crystal	space group	functional	strongest infrared line [cm-1]	strongest infrared line's intensity [km/mol]	total infrared intensity [km/mol]	highest polar longitudinal frequency [cm-1]
ZnBe$_3$O$_4$	I-42m, no. 121	r2SCAN	588	1887	6248	973
lead sulfite	Pnma, no. 62	r2SCAN	863	1215	3589	1011
Yb2Ru2O7	Fd-3m	PBEsol+U	588	5070	10875	694
niobium dioxide	P2$_1$/c, no. 14	PBEsol+U	415	818	3303	725
Ca2MgFeSi4O12	C2, monoclinic	r2SCAN+U and HSE06	861	2146	14099	1136
SrMgCoF$_6$	P-31c, no. 163	r2SCAN+U and HSE06	381	868	2050	535
CaHfGe$_2$O$_7$	C2, no. 5	r2SCAN	735	1695	8712	919
BaNbO$_2$N	P4mm, no. 99	r2SCAN	187	2938	7619	922
Y2Pt2O7	Fd-3m	r2SCAN	618	3119	6635	682
NaGa(NH2)4	P21/c	r2SCAN+rVV10 and r2SCAN	661	229	2716	3555
MgHg3S4	P-43m	r2SCAN+rVV10 and r2SCAN	218	1476	3033	357
silver sodium nitrite	Fdd2, no. 43	r2SCAN	1248	1290	2704	1380
SrCu$_2$O$_2$	I4$_1$/amd, no. 141	r2SCAN	590	582	1788	653
Zn$_2$Sn$_3$O$_8$	C2/m, no. 12	r2SCAN	423	1385	7834	690
SrLaMnN$_4$	P2$_1$/m, no. 11	r2SCAN	828	1291	5468	918
CuNiSbS$_3$	P2$_1$2$_1$2$_1$, no. 19	r2SCAN	338	156	1145	362